First-principles data

12.5 cat.% Al + 6.25 cat.% Ge co-doped tetragonal Hf0.5Zr0.5O2 (P42/nmc) with compensating O vacancies on 3.12% of O sites, stress-free, Hf13Zr13Al4Ge2O62 SQS supercell, one configuration by hybrid DFT (HSE06) (remark: not checked against measurements; the tetragonal cell is distorted, and is tetragonal only on average) → calculated E_g (counting any defect levels) 5.57 eV
oxygen-deficient HfO2 in the antipolar Pbca phase, with 6.25% of oxygen sites empty and no charge compensation, supercell of Hf32O60, σ_ij = 0 for all components by HSE06 on r2SCAN+rVV10 geometries (remark: not checked against measurements) → calculated E_g (counting any defect levels) 1.72 eV
perovskite SrTiO3/CaTiO3 (111) superlattice, alternating 2 and 2 cation planes, zero stress, space group P1 by r2SCAN+rVV10 (remark: not checked against measurements) → calculated E_g 2.62 eV
an SnS-type monolayer of SnS, at -4% biaxial strain, relaxed from a polar start by HSE06 on r2SCAN+rVV10 geometries (remark: not checked against measurements) → calculated E_g 1.87 eV
Ga-doped rutile TiO2 with 2 Ga replacing Ti and 1 O vacancy per 8 formula units, (110) film strained to lattice-match MoO2, minimum-energy configuration among those sampled, P1 space group by HSE06 on r2SCAN+rVV10 geometries (remark: not checked against measurements; for one orientation of the dopants) → calculated E_g 3.90 eV
perovskite BaTiO3 with 6 Ca for Ba in 8 formula units, one quasi-random cell, stress-free, space group P42mc by DFT (LDA) (remark: not checked against measurements) → calculated E_g 2.22 eV
polar orthorhombic (Pca21) HfO2 with Co on 9.38% of the cation sites and compensating vacancies on 4.69% of the O sites, stress-free, one quasi-random Hf29Co3O61 cell by DFT (r2SCAN) (remark: not checked against measurements) → calculated E_g (counting any defect levels) 1.40 eV
Zn-Hf co-doped wurtzite GaN with 16.7% Zn and 16.7% Hf on the cation sites, stress-free, Ga32Zn8Hf8N48 SQS supercell, one configuration by hybrid DFT (HSE06) (remark: this method missed its lab check) → calculated E_g (counting any defect levels) 2.54 eV